compound	symmetry	system	method	result
NiAs2O6(0001)	P-31m	on: cation	r²SCAN+U	E_ads (H2O, metal/metalloid ion site) -1.31 eV; E_ads (NH3, metal/metalloid ion site) -1.58 eV; relative energy of adsorption ΔE_ad(H2O) − ΔE_ad(NH3) at a surface metal or metalloid ion 0.27 eV
YTh2C6	C2/c	-	r2SCAN meta-GGA	magnetic moment 0.00 μ_B/atom
Y2Mg7Sn	P4/mmm	-	r2SCAN meta-GGA	computed E_g 0.00 eV
Zr3PS4	C2/m	-	r2SCAN meta-GGA	shear modulus 37 GPa; Young's modulus E 90 GPa
Na2SrGeSb2(PO4)6	C2/c	-	r2SCAN meta-GGA	atomic volume 12.7 Å³/atom
PtMoO4	I-4	-	r²SCAN+U	shear modulus 20 GPa; Young's modulus E 47 GPa
YZrN2	P4/nmm	-	r2SCAN meta-GGA	magnetic moment 0.00 μ_B/atom
Mn2GeO6	P42/mnm	element: Mn	PBEsol+U+V	mean linear-response U 7.68 eV; mean extended Hubbard parameter V for metal–ligand pairs (linear response) 1.31 eV; fraction of d character at the top of the valence band in PBEsol+U+V 0.00 %